low-density non-crystalline InGaZnO4 (mass density 5.53 g/cm³), O atom (bonded to 1 In, 1 Ga and 1 Zn; 3.06 Å from the defect) at an O vacancy (charge +2; the missing O was bonded to 2 In and 1 Zn; nearest metals Zn at 2.8 Å, In at 2.9 Å, Zn at 3.2 Å, In at 3.3 Å and Ga at 3.6 Å) by r2SCAN meta-GGA (remark: not checked against measurements; a learned potential made the glass; without the cell's charged background, about 0.2 eV higher per unit of positive charge; with the core hole its sign may differ) => initial-state O 1s binding-energy shift (relative to its element's mean in the defect-free film) 0.13 eV, initial-state O 1s binding-energy shift (relative to the same atom without the defect) 0.09 eV